At the r2SCAN+rVV10 level, monolayer TiOI₂ in the NbOI₂ structure (lowest form kept from a search in a 1×2 cell, on the polar form's lattice, space group Pmma) (remark: not checked against measurements; only roughly relaxed, and may have returned to the polar or another known form) shows a total energy with respect to the polar structure of 1 meV per 8-atom cell, an absolute potential difference between the vacua on its two sides of 0.00 V and a thickness t between the top and bottom planes of atoms of 3.99 Å.